{"compound": "hexagonal AgAl", "space_group": "#194", "method": "DFT-LDA", "calculated band gap [eV]": 0.0}
{"compound": "hexagonal Mo2SiP", "space_group": "#187", "method": "r2SCAN meta-GGA", "remark": "without LO-TO splitting", "highest phonon wavenumber at q = 0 (without LO–TO splitting) [1/cm]": 445}